Computed values

Calculations on interstitial H near the a-ZrO2/a-Al2O3 interface (distance to interface 2 = 5.8 Å, in a-ZrO2, CN(O) = 1 at q = +1, CN(Zr) = 2 at q = -1) with r2SCAN meta-GGA (remark: one site in one model; a metastable level in HSE06; the H stays a proton, with its electrons on the stack's own atoms; the same calculation in HSE06 missed its lab check) yield a (0/-1) charge transition level above the VBM of amorphous ZrO2 of 2.52 eV.